r2SCAN meta-GGA predicts that cubic Rh2Zr2O7 (space group Fd-3m) has an average volume per atom of 10.9 A^3/atom. r2SCAN+rVV10 predicts that AgHgCdInS4 (space group Pc) has a shear modulus of 14 GPa and a Young's modulus of 39 GPa. r2SCAN, with independent particles gives orthorhombic LaRu2RhB2 (space group Pmma) an imaginary refractive index k of the film at 365 nm of 2.78 and a film refractive index at 365 nm of 3.08. r2SCAN meta-GGA gives La3Sc2Al3O12 (space group Ia-3d) (temperature: 300) a r2SCAN Boltzmann-transport lattice thermal conductivity κl along the best-conducting direction at 300 K of 7.19 W/(m K), a four-phonon contribution to the total scattering rate of heat-carrying phonons at 300 K (BTE, r2SCAN) of 3.7 %, a phonon mean free path at which the normalized cumulative κL reaches 0.5 (BTE with r2SCAN, T = 300 K) of 236.4 nm, an a-axis lattice thermal conductivity at 300 K (r2SCAN, phonon BTE) of 7.19 W/(m K), a κL along b at 300 K (r2SCAN, phonon BTE) of 7.19 W/(m K) and a κL,c(300 K) from DFT (r2SCAN) + phonon BTE of 7.19 W/(m K).